Calculated properties

r²SCAN run on RbGaBrCl₂ (space group No. 1) finished: m_e* = 0.91 m₀
HSE run on RbNaI₂O₆ (space group No. 6) finished: ΔE_f = -0.82 eV atom⁻¹
DFT-LDA run on Ga₂Al₃Sb₅ (space group No. 119) finished: mean atomic volume = 28.4 Å3/atom
r²SCAN run on BaAg₂Si₂ (space group No. 139), (110)-plane biaxial strain: +2%, cell clamped out of plane finished: density of states within about 0.2 eV of the Fermi energy = 0.354 states/eV per atom, energy relative to the unstrained structure = 8.535 meV atom⁻¹, mean in-plane stress σ_∥ (positive = tensile) = 3.001 GPa
DFT-LDA run on Hf₃TiRh₄Bi₄ (space group No. 215) finished: directionally averaged hole effective mass (harmonic mean) = 0.302 m₀
HSE run on LuInS2 (space group P63/mmc) finished: calculated energy band gap = 1.21 eV
TM run on BaCaZnTe₃ (space group No. 63) (remark: doubtful: it includes the strain energy of another functional's geometry) finished: ΔE_f = -1.31 eV atom⁻¹
r²SCAN run on Pb2HgSSe2 (space group Imm2) (remark: without LO-TO splitting) finished: highest phonon wavenumber at q = 0 (without LO–TO splitting) = 175 cm-1
r²SCAN run on CoW (space group Pm-3m) (remark: not the ground state) finished: ρ = 14.94 g/cm3, mean NN distance = 2.597 Å, unit-cell parameter a = 2.999 Å, mean W-site bond distance (CN = 8) = 2.597 Å
HSE run on CaMgK2I6 (space group Pm) finished: calculated energy band gap = 3.84 eV
DFT-LDA run on MgCd₃Se₄ (space group No. 215) finished: mixing energy relative to MgSe and CdSe in the F4̄3m structure = 1.829 meV atom⁻¹
GGA-PBEsol run on Tl₃VSe₄ (space group No. 217), +3% (111) biaxial strain finished: lowest optical phonon frequency at Γ (imaginary shown as negative) = 29.61 cm-1, average high-frequency dielectric constant = 9.813, polarization-averaged long-wavelength refractive index = 3.133